compound	symmetry	case	theory	result
Au₃Sb₂	P2₁/c	neutral antisite Sb on the Au sublattice (Sb_Au) (4-fold site), 30-atom supercell, Sb-rich conditions	PBEsol	energy of formation 0.33 eV
Rh2AgSi	P4/mmm	(110) surface, 8.1 Å film	optB86b-vdW	calculated band gap Eg 0.00 eV